When a neutral hydrogen interstitial defect (H_{i}) in scandium vanadium chromium oxide (ScVCr2O6) [No. 146] (40-atom host supercell) is calculated with HISS (remark: doubtful), the theoretical largest Eg near the Fermi energy is 2.505 eV.

When a neutral rhodium self-interstitial (Rh_{i}) in metallic rhodium (27 atoms per supercell, pure elements as reference) is calculated with PET-MAD-S 1.6 (machine-learned potential), the formation energy E_f is 7.4 eV.

We ran PET-OMat-S (machine-learned potential) on lead substituting for silicon (PbSi) in LaRh6SbSi3 [No. 187] (1/9 substitution) and found that its ΔE_sub is 2.1 eV.

When a (110)-oriented surface of intermetallic Ti3Rh2Pd [No. 123] (4.1 Å thick layer) is calculated with MS1, the vacuum work function is 4.1 eV.